First-principles data

CoZn intermetallic (P-6m2), +0.75% biaxial strain in the (0001) plane by PBEsol (remark: without LO-TO splitting) => highest Γ-point phonon frequency 287 1/cm
Ta2W2C3N (Fmm2) by MACE-MPA-0 (machine-learned potential) => bulk modulus 395 GPa